{"compound": "loss of one O atom from adsorbed WOCl₄ to the W(110) surface, leaving WCl₄* and O*", "method": "rev-vdW-DF2", "remark": "it probably has a faster way to split", "TS W···O distance (bond cleavage) [Å]": 2.40, "absolute value of the transition-state imaginary frequency, frozen slab [1/cm]": 152, "net adsorbate charge at the transition state from Bader analysis [e]": -1.85, "ΔZPE‡ (forward) [eV]": -0.01}
{"compound": "amorphous Al₂O₃ with 7.2 OH groups/nm²", "system": "surface Al atom (bonded to 5 O, and to F of the adsorbate; 2.0 Å below the adsorbate-free surface's top heavy atom) beside intact adsorbed SiMe3F, coverage 0.90 per nm²", "method": "HSE06 ΔSCF on r2SCAN+rVV10 geometries", "remark": "its lab check passed, but had no case like this; one small patch, and a learned potential made the glass; the surface is metastable, as it has a lower form", "Al 2p3/2 CLS relative to the substrate component [eV]": 0.94}
{"compound": "S–Mo pair (neutral atoms, isolated)", "system": "lowest electronic state found, head-on collision, by centre-of-mass energy", "method": "scalar-relativistic CCSD(T)", "remark": "not checked against measurements; less sure, as one determinant describes the pair poorly", "turning-point distance for a collision energy of 1 eV [Å]": 1.665, "turning-point distance for a collision energy of 3 eV [Å]": 1.604}
{"compound": "InGaZnO4", "space_group": "P2/m", "system": "N on O's site, Ga and Zn ordered in rows, charge 0, spin 1/2, on the O site with 2 Ga and 2 Zn at a mean 2.03 Å, about Cs symmetry, nucleus: In with 6 O at 2.14 to 2.22 Å, 3.22 Å from the atom with the most spin", "method": "DD-PBE0 on HSE06 geometries", "NQCC of ¹¹⁵In [MHz]": 152, "site spin magnetisation (Voronoi-cell integration) [electrons]": -0.001}
{"compound": "4H-silicon carbide", "space_group": "No. 186", "system": "Fe_{Si} defect, on the 2b site with 4 C neighbours at a mean 1.89 Å", "method": "DD-RSH-CAM", "nearest-neighbor Fe-C distance (charge state -2) [Å]": 2.06, "Fe off-site displacement, q = -2 [Å]": 0.01}
{"compound": "amorphous-phase Rh₂₀Al₈₀", "system": "melt-quenched", "method": "PBEsol", "remark": "a learned potential made the glass", "typical Rh–Rh nearest-neighbor distance [Å]": 3.36, "typical separation between each Rh atom and its closest Al atom [Å]": 2.46, "typical Al–Al nearest-neighbor distance [Å]": 2.66}
{"compound": "gaseous ZnEt(OiPr)⁻", "system": "doublet, anion of: ethyl(isopropoxo)zinc", "method": "ωB97X-D3(BJ)", "remark": "the ion is at best metastable", "ZPVE [eV]": 4.361}
{"compound": "gaseous GaCl⁻", "system": "doublet, anion of: gallium monochloride", "method": "ωB97X-D3(BJ)", "Ga Hirshfeld charge [e]": -0.50, "Cl Hirshfeld charge [e]": -0.50, "Hirshfeld spin population on the Ga atom": 0.94, "Hirshfeld spin population on the Cl atom": 0.06}
{"compound": "amorphous HfO₂ with 6.7 OH/nm²", "system": "reaction HfCl4 → HfCl3* + Cl* at a full inhibitor layer of benzenethiol (bound by PhSH + OH* → C6H5S* + H2O; 4.2 per nm²), less one molecule per cell,, 1.19 nm² cell, gas at 10 Pa", "method": "transition-state theory on optB88-vdW//r2SCAN+rVV10", "remark": "not checked against measurements; one patch of a glass that a learned potential made; the product can fall back, so it assumes a further step that takes 1 s; the top may be a constrained point on the way into the layer; with estimated vibrations", "log10 of net reaction events per site per second at 150 °C, disregarding competing reactions": -8.7, "log10 of net reaction events per site per second at 250 °C, disregarding competing reactions": -9.5, "log10 of net reaction events per site per second at 350 °C, disregarding competing reactions": -10.1}
{"compound": "a-GaZnO (Ga:Zn = 2:1)", "system": "O vacancy (charge +1; the missing O was bonded to 2 Ga and 1 Zn; nearest metals Zn at 1.6 Å, Ga at 1.7 Å, Ga at 2.7 Å, Ga at 3.2 Å and Ga at 3.5 Å)", "method": "HSE06", "remark": "not checked against measurements; a learned potential made the glass", "energy of charge state q minus the mean energy of states q−1 and q+1 (q is never stable when positive) [eV]": 1.73}
{"compound": "gas-phase dissociation SnF4(py) → SnF3(py) + F", "system": "py: pyridine", "method": "ωB97M-V//ωB97X-D3(BJ)", "remark": "not checked against measurements", "energy required to break the bond at T = 0 K [eV]": 4.79}
{"compound": "aqueous conversion of [Cu(C5HF6O2)(H2O)2] (distorted tetrahedral, singlet, ligand bound by 2 carbonyl O) to [Cu(C5HF6O2)(H2O)3] (seesaw, singlet, ligand bound by 1 carbonyl O)", "system": "balanced by liquid water; ligand, in any protonation state: hexafluoroacetylacetonate", "method": "r2SCAN-D4/SMD//B3LYP-D4 with no outer waters", "remark": "not checked against measurements", "Gibbs energy change under standard-state conditions at 25 °C [kJ/mol]": 21.3}
{"compound": "monoclinic HfO2(010) between TiN(001) electrodes", "system": "N atom (bonded to 6 Ti at 2.02 to 2.16 Å; 3.4 Å from the defect's centre; 2.1 Å into the electrode from the electrode's outer plane) at interstitial H (3.1 Å into the electrode from the electrode's outer plane) in a stack", "method": "r2SCAN ΔSCF", "remark": "atoms' shifts narrowly missed their lab check; one small model of the interface; the stack has a lower, rebuilt form", "EB(N 1s) relative to EF, calibrated to one measured peak [eV]": 397.22, "N 1s core-level shift relative to the mean binding energy inside the defect-free electrode [eV]": 0.18}
{"compound": "amorphous SiO₂ (low density)", "system": "one HCl molecule, at one cell's lowest site, centred 3.29 Å from the nearest atom of the undisturbed glass, closest contact H to O 2.01 Å, at rest", "method": "r2SCAN+rVV10", "remark": "the glass is a bond-switching model", "sum of the net Bader charges of the molecule's atoms [e]": -0.01, "guest molecule bond length [Å]": 1.291, "maximum displacement d_max of any glass atom [Å]": 0.04, "strain energy E_strain of the host glass [eV]": 0.02}
{"compound": "the gas-phase dissociation GeMeBr → GeMe + Br", "method": "ωB97M-V//ωB97X-D3(BJ)", "remark": "not checked against measurements", "energy required to break the bond at T = 0 K [eV]": 3.50}
{"compound": "reaction 1/2 [IrCl3]2(g) + 3/2 H2(g) → Ir(s) + 3 HCl(g)", "method": "RPBE//rev-vdW-DF2", "remark": "this method missed its lab check, putting depositions too far uphill", "ZPE-uncorrected reaction energy (electronic energies only) [eV]": -1.82, "ΔG_rxn (200 °C, each gas at 1 bar) [eV]": -2.52, "ΔG_rxn (300 °C, each gas at 1 bar) [eV]": -2.66, "ΔG_rxn (400 °C, each gas at 1 bar) [eV]": -2.80}
{"compound": "single Pb atom on freestanding pristine monolayer WSe₂ in the 1H phase", "method": "rev-vdW-DF2 on r2SCAN+rVV10 geometries", "remark": "the same calculation in r2SCAN+rVV10 missed its lab check", "binding strength at the deepest site, measured from the isolated atom (positive if bound) [eV]": 0.94, "energy at the penetration transition state, referenced to the free atom [eV]": 5.28}
{"compound": "TiO₂ in the rutile structure with Zr occupying 1 of the Ti sites in 8 formula units", "system": "(110) film clamped to the lattice of MoO2, space group Cm, the ideal rutile cell's axes a ≤ b", "method": "PBEsol on r2SCAN+rVV10 geometries", "remark": "not checked against measurements; for one orientation of the dopants", "mean Born effective charge Z*aa of O [e]": -2.70, "site-averaged b-axis Born effective charge of oxygen [e]": -2.70, "average c-axis Born charge of oxygen [e]": -3.58}
{"compound": "Cu(111) (clean surface)", "system": "methoxo(methyl)bis(methylcyclopentadienyl)hafnium adsorbed on a full inhibitor layer of 3-hexyne (bound by hexyne → C6H9* + ½ H2; 2.7 per nm²), 1.48 nm² cell", "method": "r2SCAN+rVV10", "shortest H(molecule)–H(inhibitor) distance [Å]": 2.23, "vertical distance of the precursor's Hf above the undisturbed layer's highest heavy atom [Å]": 3.0, "Bader charge of the adsorbate [e]": 0.00}
{"compound": "amorphous In-Ga-Zn oxide (In:Ga:Zn = 10:1:1)", "system": "metal with a share of the trapped electrons at an O vacancy holding one H (charge -1; with two electrons trapped on metals)", "method": "r2SCAN ΔSCF", "remark": "not checked against measurements; a learned potential made the glass; without the cell's charged background, about 0.2 eV higher per unit of positive charge; most sites may ionize in a larger cell; some sites include a lasting rearrangement of the glass; most sites are probably less stable than at charge +1", "mean In 3d core-level binding-energy shift over 11 In sites (relative to the In mean in the defect-free film) [eV]": -0.41, "minimum In 3d core-level binding-energy shift over 11 In sites (relative to the In mean in the defect-free film) [eV]": -1.03, "In 3d chemical shift with respect to the average In 3d binding energy in the defect-free film, highest of 11 sites where that atom is indium [eV]": -0.03, "mean In 3d core-level binding-energy shift over the 3 sites bonded to 3 O (relative to the In mean in the defect-free film) [eV]": -0.44, "mean In 3d core-level binding-energy shift over the 6 sites bonded to 4 O (relative to the In mean in the defect-free film) [eV]": -0.49}
{"compound": "a-In–Ga–Zn–O with cation ratio In:Ga:Zn = 3:1:1", "system": "In atom (bonded to 6 O; 2.42 Å from the defect) at interstitial H (charge +1; as a hydroxyl; nearest metals In at 2.4 Å, In at 2.5 Å, In at 2.6 Å, Ga at 3.1 Å and In at 3.1 Å)", "method": "r²SCAN", "remark": "not checked against measurements; a learned potential made the glass; without the cell's charged background, about 0.2 eV higher per unit of positive charge; with the core hole its sign may differ", "ΔEB(In 1s, initial state) with respect to the pristine-film In average [eV]": -0.12, "In 1s binding energy shift without final-state effects, relative to the same atom in the absence of the defect [eV]": 0.29}
{"compound": "cleavage of the acetylacetonate ligand from adsorbed Al(C₂H₅)(acac) on Al/Ir-terminated IrAl(110) (both fragments remaining adsorbed)", "system": "acac: acetylacetonate", "method": "optB88-vdW//rev-vdW-DF2", "remark": "this method puts whole depositions too far uphill", "reaction energy for separately adsorbed reactants and products [eV]": 0.97}
{"compound": "gas-phase reaction Pd(triaz)2 → Pd(triaz) + triaz", "system": "triaz: 1,3-diisopropyltriazenido", "method": "a collision-limit estimate on r2SCAN-D4//PBE0-D3(BJ)", "remark": "not checked against measurements", "log10 of the upper-bound first-order rate constant (s⁻¹) in the high-pressure limit at 200 °C": -12.4, "log10 of the upper-bound first-order rate constant (s⁻¹) in the high-pressure limit at 300 °C": -6.3, "log10 of the upper-bound first-order rate constant (s⁻¹) in the high-pressure limit at 400 °C": -2.0}
{"compound": "TiSi₂ (titanium disilicide)", "space_group": "No. 70", "system": "cleavage on the (011) plane, C54 structure, axes b < a < c, cut between atomic planes 2.08 Å apart, with Ti and Si outermost on both sides", "method": "r2SCAN+rVV10 on r2SCAN geometries", "remark": "not checked against measurements; r2SCAN probably overstates the clean faces' magnetism", "relaxed W_sep (1×1 cell, total for the two surfaces) [J/m^2]": 4.35, "ideal work of separation W_sep to create two unrelaxed surfaces [J/m^2]": 4.65, "maximum traction under rigid separation (estimated at the r2SCAN peak-traction opening) [GPa]": 32.4}
{"compound": "H₂* → 2 H* on Cl-precovered Mo(110) (5.3 Cl/nm²)", "system": "1.12 nm² cell", "method": "harmonic transition-state theory on RPBE//rev-vdW-DF2", "log10 kb (s⁻¹ per site, unit coverages) at 300 °C": 4.5, "log10(sr) at 300 °C, with sr the reactive sticking coefficient without blocking by the layer": -3.6}
{"compound": "2H-molybdenum ditelluride", "system": "Bᵢ defect", "method": "HSE06", "remark": "a lower state may be missing; a charge may not be stable; this method missed its lab check on levels", "PL FWHM (300 K, electron capture, initial charge +1) [eV]": 0.26}
{"compound": "beryllium- and tantalum-doped TiO₂ anatase (1 Be and 2 Ta in place of titanium in 8 formula units)", "system": "lowest arrangement found, stress-free, space group P1, the ideal anatase cell's axes a ≤ b", "method": "PBEsol", "remark": "not checked against measurements", "unit-cell dimension a [Å]": 3.774, "cell length b [Å]": 3.809, "lattice constant c [Å]": 9.689, "volume per f.u. [Å³]": 34.82, "maximum angular distortion of the unit cell from 90° [°]": 1.0}
{"compound": "substrate-free Hf₀.₅Zr₀.₅O₂ film with a thickness of 6 cation layers, cut parallel to the (100) plane of the polar Pca21 crystal", "system": "polar axis c, Hf and Zr in alternate planes, 1×2 cell, bare, doped with 2 La for Hf and 1 O vacancy per 51 Å² cell, dopants in the middle layers", "method": "r2SCAN+rVV10", "remark": "not checked against measurements; the doped film is only metastable", "mean effective coordination number (ECoN) of La": 6.0, "average La–ligand distance in the first coordination shell [Å]": 2.382, "⟨q_Bader⟩ of La [e]": 2.11, "distance between the two closest La atoms [Å]": 3.49, "shortest La–V_O distance [Å]": 2.03, "average bond vector change in regions remote from the dopants [Å]": 0.13}
{"compound": "a-In–Ga–Zn–O with cation ratio In:Ga:Zn = 2:1:2", "system": "Zn atom (bonded to 4 O; 3.15 Å from the defect) at interstitial H (charge +1; as a hydroxyl; nearest metals Zn at 2.4 Å, In at 2.5 Å, Ga at 2.5 Å, Ga at 2.5 Å and Zn at 2.6 Å)", "method": "LAK on r2SCAN geometries", "remark": "such values missed their lab check; a learned potential made the glass", "C_Q (e²qQ/h) of ⁶⁷Zn [MHz]": 33.6}
{"compound": "polar orthorhombic (Pca21) ZrO2 with Sn on 6.25% of the cation sites", "system": "stress-free, one quasi-random Zr30Sn2O64 cell, uniform polarization reversal with oxygen crossing the cation planes, through Pbcm", "method": "PBEsol", "remark": "not checked against measurements", "energy barrier for polarization reversal [meV per formula unit]": 134.8, "energy of the switched state referenced to the as-built state, dopants staying on the same sites [meV per formula unit]": 0.2, "Psp (half the switching charge along c) [μC cm⁻²]": 68.2}
{"compound": "RuAl (ruthenium aluminide)", "space_group": "No. 221", "system": "Clᵢ defect", "method": "r²SCAN", "remark": "not checked against measurements; may not be converged with the cell's size", "defect formation energy relative to the lowest-energy Cl site at the Ru-rich limit where a native defect becomes spontaneous [eV]": 1.77, "defect formation energy relative to the lowest-energy Cl site at the Al-rich limit where a native defect becomes spontaneous [eV]": 2.42, "formation energy relative to the most stable Cl site, at the midpoint of the chemical potential range [eV]": 1.94}
{"compound": "reaction AlH2(hfac)* → AlH(hfac)* + H* on Rh(111)", "system": "hfac: hexafluoroacetylacetonate", "method": "rev-vdW-DF2", "remark": "this method puts whole depositions too far uphill", "reaction energy for separately adsorbed reactants and products [eV]": -0.74}